CsCl-type RhAl(110) with 15.9 O atoms/nm², randomly deposited and annealed, 2 structures sampled and averaged, surface repeat unit of 100 Å²
functional: r²SCAN + Boltzmann transport
remark: this method missed its lab check on pure metals; a wider cell would probably scatter more
complement of the specularity parameter, 1 - p (0 for specular scattering): 0.445
excess resistivity × film thickness per surface, thick-film limit, mean over current directions: 12.60 μΩ cm nm
one surface's contribution to (ρ − ρ0)d in a thick film with current along [001]: 14.92 μΩ cm nm
one surface's contribution to (ρ − ρ0)d in a thick film with current along [1-10]: 10.33 μΩ cm nm

gas-phase dissociative electron attachment e⁻ + IrCp(OH2) → Ir(OH2) + Cp⁻
functional: ωB97M-V//ωB97X-D3(BJ)
remark: not checked against measurements; includes a large, rough spin-orbit shift; a ground state's spin is unsure
thermochemical threshold Eth(0 K): 1.66 eV